PET-OMAD-S (machine-learned potential) run on trigonal Li5In4 (P-3m1) finished: enthalpy of formation = -0.3 eV atom⁻¹
MACE-MPA-0 (machine-learned potential) run on HT-clinoenstatite MgSiO3 finished: enthalpy of formation = -3.0 eV atom⁻¹; vs lab value: MgSiO3 (enstatite (orthorhombic), Pbca): formation enthalpy = -1545.6 kJ/mol, or -3.2037 eV/atom (298.15 K)
PET-OMat-S (machine-learned potential) run on cubic ordered HgTe0.25S0.75 (P-43m) finished: enthalpy of formation = -0.1 eV atom⁻¹
PET-OMAD-S+D3(BJ) (machine-learned potential) run on Mg4I5Br3 (Cm) finished: enthalpy of formation = -1.5 eV atom⁻¹